DFT results

wurtzite AlN with 16.7% Y on the cation sublattice, no applied stress, one SQS realization with cell contents Al40Y8N48 / LDA (remark: not checked against measurements) / unit-cell dimension a 3.206 Å / lattice constant c 5.030 Å
rock salt ZnO with Cd on 16.7% of the cation sites, stress-free, one quasi-random Zn40Cd8O48 cell / PBEsol (remark: not checked against measurements) / unit-cell dimension a 4.345 Å
wurtzite GaN with Zn on 12.5% of the cation sites and W on 4.17% of the cation sites, stress-free, one quasi-random Ga40Zn6W2N48 cell / r2SCAN+rVV10 (remark: not checked against measurements) / unit-cell dimension a 3.201 Å / lattice constant c 5.195 Å
wurtzite-structure Ga0.75Sc0.25N with 12.5% anion-site occupancy by oxygen and 4.17% charge-compensating metal-site vacancies, no applied stress, one SQS realization with cell contents Ga34Sc12N42O6 / HSE06 (remark: not checked against measurements) / unit-cell dimension a 3.288 Å / lattice constant c 5.175 Å